tetragonal C8 Nb3 Ta5 (P4/mmm, tetragonal), substitutional lead on the tantalum site (PbTa) (site 2 of 2), 1 out of 10 by AM05 => density of states within about 0.4 eV of the Fermi level 0.338 states/eV per atom
Mg2Fe3Sn (R-3m), Pb substituting for Mg, 1 in 8 by v2-sregTM => density of states within about 0.4 eV of the Fermi level 0.732 states/eV per atom, spin polarisation near the Fermi level -44.67 %, net spin moment of the cell 24.25 μB, largest spin moment on one atom 2.173 μB
NaCl-type GaTe, substitutional boron on the tellurium site (BTe), 1 out of 16 by r2SCAN => density of states within about 0.4 eV of the Fermi level 0.343 states/eV per atom
CeSi2 (I41/amd), Ge substituting for Si, 1 in 20 by r2SCAN+SOC => density of states within about 0.4 eV of the Fermi level 1.906 states/eV per atom
MgLa2Ir3Ge4 (P-4m2) by r2SCAN => density of states within about 0.4 eV of the Fermi level 0.553 states/eV per atom
Sc2PdPt8Bi (I4/mmm), far pair by BEEF-vdW => density of states within about 0.4 eV of the Fermi level 0.527 states/eV per atom
tetragonal Ga6 La1 (P4/nbm, tetragonal), substitutional indium on the gallium site (InGa) (5-fold site), 1 out of 24 by r2SCAN+SOC => density of states within about 0.4 eV of the Fermi level 0.231 states/eV per atom
tetragonal Mo3 Ta1 W1 (I4mm, tetragonal), substitutional niobium on the tungsten site (NbW), 1 out of 5 by LDA => density of states within about 0.4 eV of the Fermi level 0.456 states/eV per atom
cubic Nb1 Ni2 (Fd$\bar{3}$m, cubic), substitutional manganese on the nickel site (MnNi), 1 out of 16 by r2SCAN => density of states within about 0.4 eV of the Fermi level 0.997 states/eV per atom, spin polarisation near the Fermi level 8.51 %, net spin moment of the cell 13.22 μB, largest spin moment on one atom 3.032 μB
RuB (P-6m2), Sb substituting for Ru, 1 in 18 by r2SCAN => density of states within about 0.4 eV of the Fermi level 0.272 states/eV per atom
tetragonal La1 O6 Sr1 Ti2 (I$\bar{4}$2m, tetragonal), neutral vacancy on the oxygen sublattice (VO) (4-fold site), simulation box of 40 atoms by PBEsol => density of states within about 0.4 eV of the Fermi level 0.322 states/eV per atom
tetragonal Sn1 Ti1 V2 (P4$_2$/mmc, tetragonal), neutral tin-on-titanium antisite defect ($\mathrm{Sn_{Ti}}$), simulation box of 32 atoms by r2SCAN => density of states within about 0.4 eV of the Fermi level 1.120 states/eV per atom